Calculated properties

- Ca2AgGaN in P21/m: HSE12s calculated band gap 0.0 eV
- CaIrP in I41md, (110)-oriented surface, film thickness 11.7 Å: HSE06 calculated band gap 0.0 eV
- MgPbSe2 in R3m: HSE06 calculated band gap 1.0 eV
- La3Ni2N3P2 in I4/mmm, (100)-oriented surface, film thickness 3.8 Å: r²SCAN calculated band gap 0.0 eV
- Rb2SrSnTe4 in I-42m: HSE12s calculated band gap 2.0 eV
- melilite-type Be2Nd2SiO7, (100)-oriented surface, film thickness 3.7 Å: HISS calculated band gap 5.7 eV
- Cd2ZnSeTe2 in I-4m2: HSEsol calculated band gap 1.4 eV
- HfSnSe4 in P21/m, two-dimensional crystal, 2-layer: MS-B86bl calculated band gap 0.8 eV
- Pb2SnS3 in Pmmn: HSE06 calculated band gap 1.2 eV
- Y3MnAl3Ge2 in P-62m, (10-10)-oriented surface, film thickness 6.0 Å: HISS (remark: not the ground state) calculated band gap 0.0 eV
- ZrTaW2C4 in P21/m: optB88-vdW calculated band gap 0.0 eV
- AuSn4Sb in C2/c, (001) surface, 5.9 Å film: PBEsol calculated band gap 0.0 eV
- YScFe2CGe2 in Cm, (010)-oriented surface, film thickness 7.7 Å: HSE03 calculated band gap 0.0 eV
- ordered Hf0.5Ti0.5Ni in R-3m, (11-20)-oriented surface, film thickness 6.2 Å: HSE06 calculated band gap 0.0 eV
- Hf6N5 in C2/m, (110)-oriented surface, film thickness 4.6 Å: HSE06 calculated band gap 0.0 eV
- caesium hexafluorobromate in R-3m, (11-20)-oriented surface, film thickness 5.8 Å: r²SCAN-L calculated band gap 3.9 eV
- L12 VIr3, (311)-oriented surface, film thickness 6.9 Å: HSE06 calculated band gap 0.0 eV
- CuGaAl in P4/nmm, (100)-oriented surface, film thickness 10.2 Å: LDA calculated band gap 0.0 eV
- Y4Bi2AsTe in P2/m: HSE06 calculated band gap 0.0 eV
- MoRu6, (001)-oriented film, parent-cubic {210} orientation, thickness of about 12 Å, with replacement of the outermost ruthenium by nickel: HSE06 calculated band gap 0.0 eV
- Ru3Co3Cu2 in Pmm2: PBEsol+DMFT calculated band gap 0.0 eV
- AsP5Te6 in Cm: HSE06+D3(BJ) calculated band gap 0.0 eV
- SrZnAsF, (100)-oriented film, roughly 8 Å in thickness, outermost As sites occupied by P: HSEsol calculated band gap 1.8 eV
- BaNiGe in P4/nmm, (100)-oriented surface, film thickness 10.3 Å: BEEF-vdW calculated band gap 0.0 eV
- Ti2Pd, (101)-oriented film, thickness ≈ 12 Å: HISS calculated band gap 0.0 eV
- BaMgAg in Pnma, (001)-oriented surface, film thickness 13.5 Å: HSE12s calculated band gap 0.0 eV
- ZrSn2Se6 in P-31m, sheet, 1 layer: HSE06+D3 calculated band gap 1.1 eV
- BaPd2Au in R-3m, (11-20) surface, 11.6 Å film: HSE06 calculated band gap 0.0 eV
- Ba2ZnNSb in P21/m: HSE06 calculated band gap 1.0 eV
- Ti2N2S in Cmc21: GW (G0W0 from PBEsol) calculated band gap 2.7 eV
- Mg3Zr4, (101)-oriented film, parent-cubic {771} orientation, thickness of about 9 Å, with replacement of the outermost magnesium by cadmium: HSE06 calculated band gap 0.0 eV
- GdRu2B2 in Fddd, (001)-oriented surface, film thickness 7.3 Å: HSE06 calculated band gap 0.0 eV